Simulation summary

monoclinic sodium hydroxide, +1.6% uniaxial strain along [001], other dimensions held | HSE06@PBE | computed smallest direct gap 4.528 eV
Ga3AsP2O12 (C2), +0.8% biaxial strain in the (100) plane | MACE-MPA-0+D3(BJ) (machine-learned potential) | volume 13.5 Å³ per atom
Ca4CSeI2 (C2/m) | DFT (PBE) | lowest optical phonon at the zone centre (negative if imaginary) 57.55 cm⁻¹
Mo2Se3Te (Pmm2), -1.5% biaxial strain in the (010) plane | PBE+D3(BJ) | longest distance from Se to its first shell of neighbours 2.532 Å | strain normal to the (010) plane 0.700 %